Simulation summary

rev-vdW-DF2 predicts that Hf(NH2)Cl2 on Hf/N-terminated HfN(100) has a shortest bond from adsorbate Hf to surface N of 2.07 Å, a shortest bond from adsorbate Hf to surface Hf of 3.10 Å, a shortest bond from adsorbate Cl to surface Hf of 2.63 Å, a shortest bond from adsorbate N to surface Hf of 2.31 Å, a longest Hf-Cl bond length within the adsorbate of 2.57 Å and a Hf-N bond length within the adsorbate of 2.18 Å.